Task: estimate the r²SCAN result for the (010) surface of HfTaRe [Imma].
Answer: γ_surf 3.1 J/m²

Q: What does DD-r2SCANH with spin-orbit coupling give for scheelite-type strontium molybdate [I41/a, no. 88]?
A: The lowest direct band-to-band transition energy minus band gap in DD-r2SCANH is 0.00 eV.

Q: What does r²SCAN give for Hf2ZrSiO8 [I-42m, no. 121]?
A: The enthalpy of formation is -3.6 eV atom⁻¹.

Q: What does r²SCAN give for Zn2ZrO4 [C2/m, no. 12]?
A: The mass per unit volume is 5.27 g/cm3, the E_hull (compound itself excluded from the hull) is 76 meV/atom and the E_coh is 5.32 eV atom⁻¹.

Task: estimate the r2SCAN+rVV10 result for Nb2O2(Se2O5)(SeO3)2 [P1, no. 1].
Answer: mean atomic volume 14 Å³/atom

Task: estimate the r²SCAN result for the (10-11) surface plane of Fe3ZnC [R-3m, no. 166].
Answer: γ_surf 1.9 J/m²

Task: estimate the TASK result for Rb2W2O7 [P21/c].
Answer: calculated bandgap 3.4 eV

Task: estimate the r2SCAN+D4 result for Hf3Se2 [I4/mmm, no. 139].
Answer: mean atomic volume 21 Å³/atom

Q: What does r²SCAN give for La3InTe6 [Cmc21]?
A: The optical dielectric constant is 8.50.

Q: What does HSE06 give for AgCuCdSnSe4 [I-4, no. 82] (temperature: 300)?
A: The largest principal value of the lattice thermal conductivity tensor at 300 K (HSE06, phonon BTE) is 2.27 W/m·K, the average isotopically pure lattice thermal conductivity at 300 K (BTE, HSE06) is 2.13 W/m·K, the four-phonon scattering rate normalized to the total rate for heat-carrying phonons at 300 K (BTE at the HSE06 level) is 28.0 %, the MFP below which phonons contribute 50% of κ_lat at 300 K (HSE06, BTE) is 99.2 nm, the phonon thermal conductivity along a at 300 K from the BTE with HSE06 force constants is 2.27 W/m·K and the BTE-calculated LTC along the b axis at 300 K using HSE06 is 2.27 W/m·K.

Q: What does a fit to the RPA's screening (on r2SCAN's bands) give for Bi4Se3S3 [Pmc21, no. 26]?
A: The inverse screening length μ is 1.21 Å⁻¹.

Q: What does vdW-DF3-opt2 give for gallium telluride [R3m, no. 160]?
A: The net magnetic moment μ is 0.0 Bohr magnetons per atom.

Q: What does r2SCAN with the gap of HSE06, with independent particles give for luzonite-type In3GaAs4 [P-43m, no. 215]?
A: The k (film, λ = 193 nm) is 2.62 and the optical constant n of the film at a wavelength of 193 nm is 1.55.

Q: What does r²SCAN give for Ca7Sb3N2 [I4/mmm]?
A: The calculated bandgap is 0.0 eV.

Task: estimate the the Boltzmann equation for a metal (r2SCAN, scaled by Ziman's formula, with PBEsol's spin-orbit correction) result for Sr2PtCu [P21/m, no. 11].
Answer: phonon-limited electrical resistivity at 77 K from the Ziman formula 3.56 μΩ cm

Q: What does HSE06 give for petedunnite (CaZnSi2O6) [C2/c]?
A: The calculated bandgap is 6.2 eV.